Computed values

## amorphous In-Ga oxide (In:Ga = 1:5), Ga atom (bonded to 6 O at 1.92 to 2.32 Å), defect-free, quenched sample 2
r2SCAN meta-GGA results
remark: such values missed their lab check; a learned potential made the glass
NQCC C_Q for Ga-71: -9.5 MHz
quadrupolar asymmetry: 0.69

## a-InGaZnO4 surface, OH coverage 6.9 nm⁻², reaction O-H* + O-Hf(NMe2)3* → (O)2Hf(NMe2)2* + HNMe2 (later ligand exchange; following O-H* + Hf(NMe2)4 → O-Hf(NMe2)3* + HNMe2; the grafted Hf is bonded to one O and one OH of the surface), 1.16 nm² cell
r2SCAN+rVV10 results
remark: not checked against measurements; may be largely strain; one patch of a glass that a learned potential made; other bonds change too
reaction energy to the separated products: 0.20 eV
reaction energy, final state = products on the surface before desorption: -0.68 eV
product desorption energy: 0.89 eV

## reaction Ni(tmeda)Cl2* → Ni(tmeda)Cl* + Cl* on Ni/Si-terminated NiSi(111), tmeda: tetramethylethylenediamine
r2SCAN+rVV10//rev-vdW-DF2 results
remark: this method puts whole depositions too far uphill; may be bound too weakly, as this method favours another spin
surface reaction energy ΔE, each adsorbate in its own cell: -2.00 eV

## SiFI3/Ti5Si3(0001) with mixed Si/Ti termination
RPBE//rev-vdW-DF2 results
remark: the same calculation in rev-vdW-DF2 missed its lab check; some starts fell apart, so it may be short-lived
adsorption energy E_ads (negative = bound): -0.51 eV
formation energy referenced to gas-phase HF, SiH4, HI and H2: -3.32 eV

## aqueous conversion of [MnCl4(H2O)2]⁻ (octahedral, quintet) to [MnCl4(H2O)]⁻ (square pyramidal, quintet), balanced by liquid water
ωB97M-V/SMD//B3LYP-D4 with no outer waters results
remark: not checked against measurements
change in standard Gibbs free energy at 25 °C: -0.1 kJ/mol

## clean W(110) surface, reaction Mo(PhEt)2 → C16H19Mo* + H* (by C-H scission; Mo(PhEt)2 = bis(ethylbenzene)molybdenum) at a full inhibitor layer of 3-hexyne (bound by hexyne → C6H9* + ½ H2; 3.4 per nm²), less one molecule per cell,, 1.48 nm² cell
r2SCAN+rVV10 results
reacting C-H distance at the transition state: 1.50 Å
reacting H-W distance at the transition state: 1.95 Å
reacting C-W distance at the transition state: 2.52 Å

## periodic (001) heterostructure of alternating B1-phase SrO and BaO layers, 3 and 1 cation planes in turn, stress-free, space group P4/mmm
r2SCAN+rVV10 results
remark: not checked against measurements
VBM O fraction: 0.84
VBM Ba fraction: 0.15
Sr character of the CBM: 0.69
Ba character of the CBM: 0.29

## gaseous HfS2⁻, doublet, anion of: hafnium disulfide
ωB97X-D3(BJ) results
harmonic frequency ω_1 (of 3 modes, lowest first): 110 cm^-1
harmonic frequency ω_2 (of 3 modes, lowest first): 466 cm^-1
harmonic frequency ω_3 (of 3 modes, lowest first): 479 cm^-1

## the gas-phase dissociative ionization e⁻ + SiMe2(OEt) → SiMe2 + OEt⁺ (rearranged) + 2 e⁻
CCSD(T)//ωB97X-D3(BJ) results
remark: not checked against measurements
thermodynamic threshold energy at 0 K: 10.09 eV

## tungsten disilicide (WSi2) in I4/mmm, copper diffusing by the vacancy mechanism, on W's site, paired with a vacancy of W
RPBE on r2SCAN geometries results
remark: not checked against measurements; may not be converged with the cell's size
binding energy of the solute–vacancy pair (positive values mean binding): 0.31 eV

## the reaction Ni(CH2CHCH2)(Cp)* → Ni(Cp)* + CH2CHCH2* on Ni(111)
RPBE//rev-vdW-DF2 results
remark: this method puts whole depositions too far uphill
surface reaction energy ΔE, each adsorbate in its own cell: -1.36 eV

## a-In–Ga–Zn–O with cation ratio In:Ga:Zn = 1:4:1, O atom (of a hydroxyl; neighbours Ga at 1.97 Å (which has 5 O), Ga at 2.03 Å (5 O); H at 0.976 Å; 0.98 Å from the defect) at interstitial H (charge +1; as a hydroxyl; nearest metals Ga at 2.5 Å, Ga at 2.5 Å, Ga at 2.7 Å, Ga at 2.7 Å and Ga at 2.8 Å)
HSE06 on r2SCAN geometries results
remark: such values missed their lab check; a learned potential made the glass
oxygen-17 quadrupolar coupling C_Q: -5.98 MHz
quadrupolar asymmetry: 0.51